Simulation summary

Q: What does r2SCAN give for Cd$_3$ZnHg$_2$O$_6$ (No. 15)?
A: The relative energy vs. the C2/m ordering with 67% heteroatomic pairs is 1.538 meV atom⁻¹.

Q: What does LC-ωPBE give for FrAgCu2S2 (C2/m) (C2/m order with 33% unlike pairs) (remark: doubtful: it includes the strain energy of another functional's geometry)?
A: The relative energy vs. the C2/m ordering with 67% heteroatomic pairs is 5.248 meV atom⁻¹.

Task: estimate the HSE06 result for Sr$_6$AsP$_2$At$_3$ (No. 15).
Answer: relative energy vs. the C2/m ordering with 67% heteroatomic pairs 0.000 meV atom⁻¹

Q: What does LAK give for HfSnPt$_2$S$_8$ (No. 12) (remark: doubtful: it includes the strain energy of another functional's geometry)?
A: The relative energy vs. the C2/m ordering with 67% heteroatomic pairs is 0.069 meV atom⁻¹.

Task: estimate the HSE06 result for CsAgAu$_2$Se$_2$ (No. 2).
Answer: relative energy vs. the C2/m ordering with 67% heteroatomic pairs -0.495 meV atom⁻¹

Q: What does r2SCANh give for RbAg$_2$AuS$_2$ (No. 15) (remark: doubtful: it includes the strain energy of another functional's geometry)?
A: The relative energy vs. the C2/m ordering with 67% heteroatomic pairs is 0.709 meV atom⁻¹.

Task: estimate the HSEsol result for Ba$_3$Cu$_6$SiGe$_2$ (No. 12) (C2/m order with 56% unlike pairs) (remark: doubtful: it includes the strain energy of another functional's geometry).
Answer: relative energy vs. the C2/m ordering with 67% heteroatomic pairs -0.116 meV atom⁻¹

Task: estimate the r2SCAN result for Ta$_2$TiO$_6$ (No. 8).
Answer: relative energy vs. the C2/m ordering with 67% heteroatomic pairs 0.863 meV atom⁻¹

Task: estimate the HSE06 result for HfSiGe2O8 (C2/m) (C2/m order with 33% unlike pairs).
Answer: relative energy vs. the C2/m ordering with 67% heteroatomic pairs 41.01 meV atom⁻¹